DFT results

1. CoFeNiPd (space group Pmmm): EAM (force field) compression modulus 155 GPa
2. AsCrNbPW<sub>2</sub> (space group P4mm), SL with (m, n) = (1, 1): PET-OMat-S (machine-learned potential) compression modulus 187 GPa
3. Au<sub>2</sub>CsRbTe<sub>2</sub> (space group P2/m), SL with (m, n) = (2, 2): PET-OMat-S (machine-learned potential) (remark: doubtful: it relaxed to a cell whose proportions differ from the given one's by over 8%) compression modulus 10 GPa
4. CuO<sub>3</sub>Ta (space group R-3c): MACE-MPA-0 (machine-learned potential) compression modulus 206 GPa
5. AgAuCdMg<sub>2</sub>Zn (space group P3m1), SL with (m, n) = (2, 2): MACE-MPA-0 (machine-learned potential) compression modulus 59 GPa
6. Nb6IrAu (space group P-4m2), 2 + 2 superlattice: PET-MAD-S 1.6 (machine-learned potential) compression modulus 167 GPa
7. CdPb<sub>3</sub>Se<sub>2</sub>Te<sub>2</sub> (space group Cm), SL with (m, n) = (1, 1): GFN1-xTB (tight binding) compression modulus 72 GPa
8. Hg4TeSSe2 (space group P3m1), 1 + 1 superlattice: GGA-PBE compression modulus 40 GPa
9. C<sub>2</sub>NbSi (space group P6<sub>3</sub>mc): PET-OMAD-S (machine-learned potential) compression modulus 192 GPa
10. H<sub>7</sub>Hf<sub>2</sub>OZr<sub>2</sub> (space group Pm), SL with (m, n) = (2, 2): SevenNet-l3i5 (machine-learned potential) compression modulus 175 GPa
11. Cu<sub>3</sub>Se<sub>2</sub> (space group P4mm): PET-OMat-S (machine-learned potential) compression modulus 73 GPa
12. TaAsP (space group P2/c), 2 + 2 superlattice: PET-OMAD-S (machine-learned potential) compression modulus 148 GPa
13. N<sub>2</sub>NbSeY (space group P-6m2): PET-MAD-S 1.6 (machine-learned potential) compression modulus 148 GPa
14. CdMgS<sub>4</sub>Zn<sub>2</sub> (space group P3m1), SL with (m, n) = (1, 1): MACE-MPA-0 (machine-learned potential) compression modulus 60 GPa
15. Hf<sub>5</sub>Nb (space group Cm): PET-OMAD-S (machine-learned potential) compression modulus 103 GPa
16. bulk Janus 3R-MoSSe: PBE+D3(BJ) compression modulus 60 GPa
17. Ge<sub>2</sub>Si<sub>2</sub>TiV (space group P2), SL with (m, n) = (2, 2): SevenNet-l3i5 (machine-learned potential) compression modulus 141 GPa
18. As<sub>2</sub>Pd (space group C2/c): GGA-PBEsol compression modulus 90 GPa
19. NbO<sub>4</sub>Sc (space group Cmmm): SevenNet-0 (machine-learned potential) compression modulus 178 GPa
20. S<sub>3</sub>SnTeZr (space group P1), SL with (m, n) = (1, 1): PET-OMAD-S (machine-learned potential) compression modulus 11 GPa
21. Al<sub>3</sub>As<sub>2</sub>Ga<sub>3</sub>P<sub>4</sub> (space group Cm), SL with (m, n) = (1, 1): MACE-MPA-0 (machine-learned potential) compression modulus 85 GPa
22. AgBi<sub>2</sub>Cs<sub>4</sub>Li (space group C2/m), SL with (m, n) = (1, 1): PET-MAD-S 1.6 (machine-learned potential) compression modulus 12 GPa
23. WGe2 (space group I4/mmm): PET-MAD-S 1.6 (machine-learned potential) compression modulus 171 GPa
24. GePdPtSi (space group Pmc2<sub>1</sub>), SL with (m, n) = (1, 1): MACE-MPA-0 (machine-learned potential) compression modulus 146 GPa
25. Co<sub>4</sub>IrPdPt<sub>2</sub> (space group P2/c), SL with (m, n) = (2, 2): SevenNet-0 (machine-learned potential) compression modulus 204 GPa
26. BrIP<sub>2</sub>Zn<sub>4</sub> (space group P3m1), SL with (m, n) = (1, 1): PET-OMat-S+D3(BJ) (machine-learned potential) compression modulus 34 GPa
27. GaSnTi<sub>4</sub> (space group P-6m2), SL with (m, n) = (1, 1): MACE-MPA-0 (machine-learned potential) compression modulus 135 GPa
28. CoTa<sub>2</sub>W (space group Fm-3m): PET-OMat-S (machine-learned potential) compression modulus 206 GPa
29. rock-salt HfN (space group Fm-3m): rev-vdW-DF2 compression modulus 283 GPa [measured: bulk modulus 306 GPa (rock salt)]
30. AsIn<sub>6</sub>PSb<sub>4</sub> (space group P3m1), SL with (m, n) = (1, 1): PET-OMAD-S (machine-learned potential) compression modulus 46 GPa
31. In2AlGaO6 (space group R3), 1 + 1 superlattice: SevenNet-l3i5 (machine-learned potential) compression modulus 162 GPa
32. NaAgCl2 (space group P4/mmm), 1 + 1 superlattice: GGA-PBE compression modulus 33 GPa